DFT results

When the reaction SiH3(NiPr2) → C6H16NSi* + H* (by C-H scission; SiH3(NiPr2) = (diisopropylamino)silane) at a full inhibitor layer of butanethiol (bound by BuSH → C4H9S* + ½ H2; 6.1 per nm²) on bare Cu(111) (1.48 nm² cell, gas at 10 Pa) is calculated with transition-state theory on r2SCAN+rVV10 (remark: not checked against measurements; a surface atom is drawn up, over an unknown barrier; from a constrained structure, not a true saddle; the final products' energy is unknown; with estimated vibrations), the log10(net TOF / s⁻¹) at 150 °C, without competing reactions is -60.1, the log10(net TOF / s⁻¹) at 250 °C, without competing reactions is -48.8 and the log10(net TOF / s⁻¹) at 350 °C, without competing reactions is -41.2.

We ran transition-state theory on rev-vdW-DF2//r2SCAN+rVV10 on the reaction N-H* + WCl5 → N-WCl4* + HCl at a full inhibitor layer of acetic acid (bound by AcOH + NH2* → C2H3O2* + NH3; 4.3 per nm²) on a-Si3N4 with 4.3 NH2/nm² and 4.3 NH/nm² (1.16 nm² periodic slab, gas held at 10 Pa) (remark: not checked against measurements; its edge-sharing tetrahedra may be unusually reactive; one patch of a glass that a learned potential made; the slab has a lower form; with estimated vibrations) and found that its log10(net TOF / s⁻¹) at 250 °C, without competing reactions is -10.8, its log10(net TOF / s⁻¹) at 400 °C, without competing reactions is -8.8 and its log10(net TOF / s⁻¹) at 550 °C, without competing reactions is -7.5.

We ran transition-state theory on optB88-vdW//r2SCAN+rVV10 on the reaction Ge-H* + SiH2Cl2 → Ge-Cl* + SiH3Cl on germanium (100) surface, 2×1 dimer reconstruction, with one hydrogen atom on each dimer atom (1.28 nm² periodic slab, gas held at 10 Pa) (remark: r2SCAN+rVV10 missed its lab check on sticking probabilities) and found that its log10(net TOF / s⁻¹) at 150 °C, without competing reactions is -9.6, its log10(net TOF / s⁻¹) at 250 °C, without competing reactions is -7.6, its log10(net TOF / s⁻¹) at 350 °C, without competing reactions is -6.3 and its log10(net TOF / s⁻¹) at 450 °C, without competing reactions is -5.3.

When the reaction [C4H9O3P]H* + HfCl4 → [C4H9O3P]HfCl3* + HCl at a full inhibitor layer of butylphosphonic acid (bound by BuPO3H2 + OH* → PC4H10O3* + H2O; 5.4 per nm²), less one molecule per cell, on amorphous Al2O3 with 7.2 OH/nm² (1.11 nm² periodic slab, gas held at 10 Pa) is calculated with transition-state theory on optB88-vdW//r2SCAN+rVV10 (remark: not checked against measurements; a chelated product may be lower; one patch of a glass that a learned potential made; the reference layer relaxed to a lower form; the slab has a lower form; with estimated vibrations), the log10(net TOF / s⁻¹) at 150 °C, without competing reactions is 3.3, the log10(net TOF / s⁻¹) at 250 °C, without competing reactions is 2.6 and the log10(net TOF / s⁻¹) at 350 °C, without competing reactions is 2.1.

We ran transition-state theory on optB88-vdW//r2SCAN+rVV10 on the reaction aniline → C6H6N* + H* (by C-H scission) on bare platinum(111) (1.07 nm² periodic slab, gas held at 10 Pa) (remark: r2SCAN+rVV10 missed its lab check on sticking probabilities; assumes that the H is carried off; its electronic state is in doubt; with estimated vibrations) and found that its log10(net TOF / s⁻¹) at 150 °C, without competing reactions is -4.1, its log10(net TOF / s⁻¹) at 250 °C, without competing reactions is -0.9, its log10(net TOF / s⁻¹) at 350 °C, without competing reactions is 1.1 and its log10(net TOF / s⁻¹) at 450 °C, without competing reactions is 1.1.

We ran transition-state theory on r2SCAN+rVV10 on the reaction SiMe3(NMe2) → SiC5H15N(H)* (in which the surface's O-H bond parts, with what it took from the surface in brackets; SiMe3(NMe2) = (dimethylamino)trimethylsilane) on native oxide of tungsten, modeled as amorphous WO3 with 4.1 OH per nm² (1.46 nm² periodic slab, gas held at 10 Pa) (remark: this method missed its lab check on sticking probabilities; no saddle was found; one patch of a glass that a learned potential made; the product can fall back, so it assumes a further step that takes 1 s) and found that its log10(net TOF / s⁻¹) at 150 °C, without competing reactions is 3.9, its log10(net TOF / s⁻¹) at 250 °C, without competing reactions is 0.5, its log10(net TOF / s⁻¹) at 350 °C, without competing reactions is -1.9 and its log10(net TOF / s⁻¹) at 450 °C, without competing reactions is -3.6.

We ran transition-state theory on optB88-vdW//r2SCAN+rVV10 on the reaction Si-H* + SiMe3(NMe2) → Si-SiMe3* + HNMe2 (SiMe3(NMe2) = (dimethylamino)trimethylsilane) on (0001) face of 4H-SiC with a single hydrogen atom on every outermost silicon (0.98 nm² periodic slab, gas held at 10 Pa) (remark: r2SCAN+rVV10 missed its lab check on sticking probabilities; on the hexagonally stacked one of this polytype's two terraces) and found that its log10(net TOF / s⁻¹) at 150 °C, without competing reactions is -30.3, its log10(net TOF / s⁻¹) at 250 °C, without competing reactions is -25.0, its log10(net TOF / s⁻¹) at 350 °C, without competing reactions is -21.4 and its log10(net TOF / s⁻¹) at 450 °C, without competing reactions is -18.7.

We ran transition-state theory on optB88-vdW//r2SCAN+rVV10 on the reaction O-H* + MoO2Cl2 → O-MoO2Cl* + HCl at a full inhibitor layer of acetic acid (bound by AcOH + OH* → C2H3O2* + H2O; 3.4 per nm²) on amorphous SiO2 with 4.1 OH per nm² (1.45 nm² cell, gas at 10 Pa) (remark: not checked against measurements; one patch of a glass that a learned potential made; the slab has a lower form; with estimated vibrations) and found that its log10(net TOF / s⁻¹) at 250 °C, without competing reactions is -6.3, its log10(net TOF / s⁻¹) at 400 °C, without competing reactions is -5.1 and its log10(net TOF / s⁻¹) at 550 °C, without competing reactions is -4.3.

When the reaction O-[C3H9Si]* + Ru(EtCp)2 → O-Ru(EtCp)* + [C3H9Si]EtCp (Ru(EtCp)2 = bis(ethylcyclopentadienyl)ruthenium) at a full inhibitor layer of (dimethylamino)trimethylsilane (bound by SiMe3(NMe2) + H* → SiC3H9* + C2H7N; 2.8 per nm²), less one molecule per cell, on Cu2O(100) with 5.6 bridging OH per 100 Å² (model for the native oxide on copper) (1.43 nm² periodic slab, gas held at 10 Pa) is calculated with transition-state theory on rev-vdW-DF2//r2SCAN+rVV10 (remark: not checked against measurements; from a constrained structure, not a true saddle; the final products' energy is unknown; with estimated vibrations), the log10(net TOF / s⁻¹) at 150 °C, without competing reactions is -54.0, the log10(net TOF / s⁻¹) at 250 °C, without competing reactions is -44.0 and the log10(net TOF / s⁻¹) at 350 °C, without competing reactions is -37.1.

When the reaction HfCp(NMe2)3 → Hf(C5H5)(NMe2)2* + NMe2* (HfCp(NMe2)3 = (cyclopentadienyl)tris(dimethylamido)hafnium) at a full inhibitor layer of ethanethiol (bound by EtSH → C2H5S* + ½ H2; 6.3 per nm²) on bare ruthenium(0001) (1.57 nm² periodic slab, gas held at 10 Pa) is calculated with transition-state theory on rev-vdW-DF2//r2SCAN+rVV10 (remark: not checked against measurements; from a constrained structure, not a true saddle; the final products' energy is unknown; with estimated vibrations), the log10(net TOF / s⁻¹) at 150 °C, without competing reactions is -72.0, the log10(net TOF / s⁻¹) at 250 °C, without competing reactions is -59.6 and the log10(net TOF / s⁻¹) at 350 °C, without competing reactions is -51.1.

When the reaction MoHOBr2* + H2 → MoH2OBr* + HBr on Si(100)-(2×1), with one H on each dimer atom, carrying the product of MoO2Br2 → MoOBr2(H)* + O* (with what it took from the surface in brackets) (1.18 nm² periodic slab, gas held at 10 Pa) is calculated with transition-state theory on r2SCAN+rVV10 (remark: not checked against measurements), the log10(net TOF / s⁻¹) at 150 °C, without competing reactions is -6.9, the log10(net TOF / s⁻¹) at 250 °C, without competing reactions is -5.1, the log10(net TOF / s⁻¹) at 350 °C, without competing reactions is -3.9 and the log10(net TOF / s⁻¹) at 450 °C, without competing reactions is -3.0.

We ran transition-state theory on rev-vdW-DF2//r2SCAN+rVV10 on the reaction aniline → NHPh* + H* (by N-H scission, opening one of the surface's Si-Ge bonds) on Si0.5Ge0.5(100), with OH on each dimer's Si and H on its Ge, on alternate sides of the row (1.22 nm² periodic slab, gas held at 10 Pa) (remark: this method missed its lab check on sticking probabilities; a higher saddle may lie on the way; one random arrangement of the alloy; the product can fall back, so it assumes a further step that takes 1 s) and found that its log10(net TOF / s⁻¹) at 150 °C, without competing reactions is -5.3, its log10(net TOF / s⁻¹) at 250 °C, without competing reactions is -6.8, its log10(net TOF / s⁻¹) at 350 °C, without competing reactions is -7.9 and its log10(net TOF / s⁻¹) at 450 °C, without competing reactions is -8.7.

When the reaction [C2H3O2]* + Ru(tmm)(CO)3 → [C2H3O2]Ru(tmm)(CO)2* + CO (Ru(tmm)(CO)3 = tricarbonyl(trimethylenemethane)ruthenium) at a full inhibitor layer of acetic acid (bound by AcOH + OH* → C2H3O2* + H2O; 4.5 per nm²), less one molecule per cell, on m-ZrO2(-111) hydroxylated with 4.5 bridging OH nm⁻² (1.33 nm² periodic slab, gas held at 10 Pa) is calculated with transition-state theory on ωB97M-V//r2SCAN+rVV10 (remark: not checked against measurements; an unconfirmed saddle; with estimated vibrations), the log10(net TOF / s⁻¹) at 150 °C, without competing reactions is -11.1, the log10(net TOF / s⁻¹) at 250 °C, without competing reactions is -9.0 and the log10(net TOF / s⁻¹) at 350 °C, without competing reactions is -7.6.

When the reaction Si(nBu)(OH)3 → C4H11O3Si* + H* (by O-H scission; Si(nBu)(OH)3 = butyltrihydroxysilane) on bare molybdenum(110) (1.12 nm² periodic slab, gas held at 10 Pa) is calculated with transition-state theory on optB88-vdW//r2SCAN+rVV10 (remark: r2SCAN+rVV10 missed its lab check on sticking probabilities; with estimated vibrations), the log10(net TOF / s⁻¹) at 150 °C, without competing reactions is 4.3, the log10(net TOF / s⁻¹) at 250 °C, without competing reactions is 4.3, the log10(net TOF / s⁻¹) at 350 °C, without competing reactions is 4.3 and the log10(net TOF / s⁻¹) at 450 °C, without competing reactions is 4.2.

We ran transition-state theory on optB88-vdW//r2SCAN+rVV10 on the reaction O-H* + Hf(MeCp)2Me(OMe) → O-Hf(MeCp)2Me* + MeOH (Hf(MeCp)2Me(OMe) = methoxo(methyl)bis(methylcyclopentadienyl)hafnium) at a full inhibitor layer of butanethiol (bound by BuSH + OH* → C4H9S* + H2O; 3.3 per nm²) on amorphous HfO2 with 6.7 OH/nm² (1.19 nm² periodic slab, gas held at 10 Pa) (remark: not checked against measurements; a surface atom is drawn up, over an unknown barrier; an unconfirmed saddle; one patch of a glass that a learned potential made; other bonds change too; the separated products may be too high; with estimated vibrations) and found that its log10(net TOF / s⁻¹) at 150 °C, without competing reactions is -11.2, its log10(net TOF / s⁻¹) at 250 °C, without competing reactions is -9.8 and its log10(net TOF / s⁻¹) at 350 °C, without competing reactions is -9.0.

We ran transition-state theory on r2SCAN+rVV10 on the reaction O-H* + MoO2Br2 → O-MoOBr2(OH)* on a-MoO3 with 4.1 OH/nm² (Mo native oxide model) (1.46 nm² periodic slab, gas held at 10 Pa) (remark: this method missed its lab check on sticking probabilities; an upper limit; from a constrained structure, not a true saddle; one patch of a glass that a learned potential made; the product can fall back, so it assumes a further step that takes 1 s; with estimated vibrations) and found that its log10(net TOF / s⁻¹) at 150 °C, without competing reactions is -6.8, its log10(net TOF / s⁻¹) at 250 °C, without competing reactions is -8.2, its log10(net TOF / s⁻¹) at 350 °C, without competing reactions is -9.1 and its log10(net TOF / s⁻¹) at 450 °C, without competing reactions is -9.8.

When the reaction Ru(tmm)(CO)3 → Ru(tmm)(CO)2* + CO* (Ru(tmm)(CO)3 = tricarbonyl(trimethylenemethane)ruthenium) at a full inhibitor layer of acetylacetone (enol) (bound by Hacac → C5H7O2* + H*; 2.6 per nm²), less one molecule per cell, on bare C54-TiSi2(001) slab (1.57 nm² periodic slab, gas held at 10 Pa) is calculated with transition-state theory on r2SCAN+rVV10 (remark: not checked against measurements; from a constrained structure, not a true saddle; other bonds change too; the inhibitors move aside, over an unknown barrier; the product can fall back, so it assumes a further step that takes 1 s; the slab has a lower form; with estimated vibrations), the log10(net TOF / s⁻¹) at 150 °C, without competing reactions is 4.2, the log10(net TOF / s⁻¹) at 250 °C, without competing reactions is 4.2 and the log10(net TOF / s⁻¹) at 350 °C, without competing reactions is 2.8.

When the reaction Hf(NEtMe)4 → C12H31HfN4* + H* (by C-H scission; Hf(NEtMe)4 = tetrakis(ethylmethylamido)hafnium) at a full inhibitor layer of bis(dimethylamino)dimethylsilane (bound by SiMe2(NMe2)2 → SiC4H12N* + C2H6N*; 1.3 per nm²) on bare tungsten(110) (1.48 nm² periodic slab, gas held at 10 Pa) is calculated with transition-state theory on r2SCAN+rVV10 (remark: not checked against measurements; a product has no bond to the surface, and might desorb; an unconfirmed saddle; assumes that the H is carried off; with estimated vibrations), the log10(net TOF / s⁻¹) at 150 °C, without competing reactions is -15.6, the log10(net TOF / s⁻¹) at 250 °C, without competing reactions is -14.0 and the log10(net TOF / s⁻¹) at 350 °C, without competing reactions is -12.9.

We ran transition-state theory on r2SCAN+rVV10 on the reaction [C4H9S]* + Ru(C6H6)(chd) → [C4H9S]Ru(C6H6)* + chd (Ru(C6H6)(chd) = (benzene)(1,3-cyclohexadiene)ruthenium) at a full inhibitor layer of butanethiol (bound by BuSH → C4H9S* + ½ H2; 5.6 per nm²) on bare TiN(100) (1.78 nm² cell, gas at 10 Pa) (remark: not checked against measurements; from a constrained structure, not a true saddle; its electronic state is in doubt; the final products' energy is unknown; the reference layer relaxed to a lower form; with estimated vibrations) and found that its log10(net TOF / s⁻¹) at 150 °C, without competing reactions is -63.3, its log10(net TOF / s⁻¹) at 250 °C, without competing reactions is -51.4 and its log10(net TOF / s⁻¹) at 350 °C, without competing reactions is -43.3.